First-principles data

* CdPd$_{6}$Ba$_{2}$(0001) (R-3m): r2SCAN vacuum work function 2.28 eV
* AuPtMg(100) (Pnma): r2SCAN vacuum work function 4.35 eV
* YBa$_{3}$Te$_{2}$Se$_{3}$(11-20) (P6$_{3}$/mcm): r2SCAN+rVV10 vacuum work function 2.69 eV
* WP2 (C2/m), (20-1) surface: r2SCAN vacuum work function 5.36 eV
* BaPdAs (P213), (110) surface: r2SCAN vacuum work function 2.10 eV
* Lu4YON4 (I4/m), (130) surface: PBE vacuum work function 1.80 eV
* La$_{8}$Ca$_{3}$N$_{9}$H$_{2}$(312) (C2/m): r2SCAN+rVV10 vacuum work function 2.04 eV
* AuCu3-type ThSn3 (Pm-3m), (111) surface: PBE vacuum work function 3.84 eV
* Pd$_{2}$Ba(11-21) (P6/mmm): PBE vacuum work function 2.33 eV
* Sn$_{2}$CoLa(110) (Cmcm), spin polarization neglected: r2SCAN+rVV10 vacuum work function 3.43 eV
* In$_{3}$Pd$_{4}$K$_{2}$(0001) (P-3m1): r2SCAN+rVV10 vacuum work function 2.19 eV
* AuY(130) (Cmcm): r2SCAN+rVV10 vacuum work function 3.38 eV